DFT results

With DFT (PBEsol), we obtain for rhombohedral Bi1 O6 Sc3 (R-3) a cell volume per atom of 14 Å3/atom.

With rev-vdW-DF2, we obtain for monoclinic Mo3 Se4 Te4 V1 (Pm) a cell volume per atom of 23 Å3/atom.

Calculations on trigonal Al3 Ga3 N4 P2 (P3m1) with PET-OMat-S (machine-learned potential) yield an arithmetic mean of the Voigt and Reuss shear moduli of 71.32 GPa, a VRH-averaged elastic modulus E of 180.0 GPa, an elastic stiffness c11 of 214.5 GPa, an elastic stiffness c12 of 74.00 GPa, an elastic stiffness c13 of 74.46 GPa and an elastic stiffness c33 of 262.3 GPa.

Measurements on CsH (Fm-3m) find a band gap of 4.4 eV (at zero pressure). With GW (G₀W₀@PBE), we obtain for rock-salt CsH (Fm-3m) a calculated lowest direct bandgap of 4.224 eV.

With DFT (PBEsol), we obtain for Pb7S3Se3Te (R3m) (+2% biaxial strain in the (0001) plane) (remark: doubtful: the gap is so narrow that the bands may be crossed or inverted) a calculated band gap E_g of 0.1 eV.

Calculations on tetragonal Ga1 La2 Ru2 Si1 (P4mm) with r2SCAN meta-GGA yield a density of 7.196 g cm⁻³, an average nearest-neighbor distance ⟨d_NN⟩ of 2.657 Å, a length of lattice vector a of 4.364 Å, a cell parameter along the c axis of 7.003 Å and an average distance from the Ga site to its 4 nearest neighbors of 2.550 Å.

Calculations on TiRhCoGe (R3m) (-1.6% biaxial strain in the (0001) plane) with DFT (PBEsol) yield an ε_zz (z normal to the (0001) plane) of 1.475 %.

Calculations on IrCo2Pt2 (P4/n) with DFT (PBEsol) yield a calculated band gap E_g of 0.0 eV.

With DFT (PBEsol), we obtain for Sn2SSeTe2 (P2) a calculated band gap E_g of 0.5 eV.

With DFT (PBEsol), we obtain for orthorhombic Bi (Pnma) a D(E) averaged from about 0.2 eV below to about 0.2 eV above E_F of 0.447 states/eV per atom and a mean magnitude of the group velocity on the Fermi surface of 6.095 10⁵ m/s.

Calculations on NbNi2Al8 (Immm) with PBEsol+DMFT yield a calculated band gap E_g of 0.0 eV.

Calculations on trigonal S7 Se1 Sn4 Zn4 (P3m1) (using the Pb4Zn4S7Se cell parameters) with rev-vdW-DF2 yield a D(E) averaged from about 0.4 eV below to about 0.4 eV above E_F of 0.213 states/eV per atom.

With r2SCAN meta-GGA, we obtain for ZnGa3AsTe4 (P1) (on the lattice of ZnIn3AsTe4) a conduction-band effective mass of 0.11 m₀.

With SCAN, we obtain for monoclinic Al2 In3 P1 Sb4 (C2) a harmonic mean of the directional hole effective masses of 0.101 m₀.

Calculations on trigonal As2 Mg1 O6 (P-31m) with vdW-DF2 yield a bulk elastic modulus of 124 GPa.

Calculations on triclinic C14H8CuN6O2 (P-1) (3 GPa) with PBEsol+D3(BJ) yield a calculated band gap E_g of 0.5 eV.

Calculations on C3S2 (Cmce) (+3% shear strain between [100] and [010]) with rev-vdW-DF2 yield a strain energy of 0.164 meV/atom and a τ of 0.089 GPa.

Calculations on monoclinic Ge5 Se12 Sn1 (C2) (under uniaxial strain of +1% in the [100] direction) with r2SCAN meta-GGA yield a calculated lowest direct bandgap of 1.993 eV.

Calculations on Nb8Ni3Pd (C2/m) with DFT (PBEsol) yield a θ_D from the mean sound velocity of 366.3 K.

Calculations on trigonal Cd2 Se3 Te1 Zn2 (P3m1) with HSE06 hybrid DFT yield a calculated lowest direct bandgap of 0.767 eV and a median photon energy hν for optical transitions of 5.660 eV.

With PET-OMat-S (machine-learned potential), we obtain for tetragonal Mn1 Ru3 W2 (P4/mmm) (remark: not the ground state) an arithmetic mean of the Voigt and Reuss shear moduli of 97.96 GPa, a VRH-averaged elastic modulus E of 255.7 GPa, an elastic stiffness c11 of 373.7 GPa, an elastic stiffness c12 of 72.35 GPa, an elastic stiffness c13 of 198.8 GPa and an elastic stiffness c33 of 291.1 GPa.

With optB88-vdW, we obtain for triclinic C5H3BrN2O2 (P1) (4 GPa) a cell volume per atom of 10 Å3/atom.

With DFT (PBEsol), we obtain for hexagonal Ca1 Hg1 Sn1 (P63/mmc) a formation energy per atom of -0.5 eV/atom.

With HSE06 hybrid DFT, we obtain for monoclinic Ir1 Pt1 Ru4 W2 (C2) (Amm2 atomic arrangement) a calculated band gap E_g of 0.0 eV.

Calculations on orthorhombic Co1 Ir1 Ni1 Si6 (Imm2) with DFT-LDA yield a D(E) averaged from about 0.2 eV below to about 0.2 eV above E_F of 0.277 states/eV per atom.

With MACE-MPA-0 (machine-learned potential), we obtain for tetragonal Mo2 O8 Pb1 Sr1 (I-4) (under uniaxial strain of -0.8% in the [001] direction) a cell volume per atom of 16 Å3/atom.

With r²SCAN+rVV10, we obtain for Rn (Fm-3m) (started as fcc) a calculated lowest direct bandgap of 5.354 eV.

With r2SCAN meta-GGA, we obtain for tetragonal Al1 Ni6 Te2 (I4mm) a cell volume per atom of 14 Å3/atom.

Calculations on V2CrS4Se2 (P3m1) with rMS-RPBEl (remark: doubtful: it includes the strain energy of another functional's geometry) yield a formation energy per atom of -0.6 eV/atom.

Calculations on monoclinic C7H4Br2S (P21/m) with rVV10 yield a min. optical phonon freq. at Γ (imag. as negative) of 22.00 cm^-1.

Calculations on trigonal C1 Hf3 N2 Ti3 (P31m) with PET-OMat-S (machine-learned potential) yield a min. optical phonon freq. at Γ (imag. as negative) of 114.6 cm^-1.

With HSE06 hybrid DFT, we obtain for WPt2Co (Cmcm) (remark: doubtful: it includes the strain energy of another functional's geometry) a formation energy per atom of -0.2 eV/atom.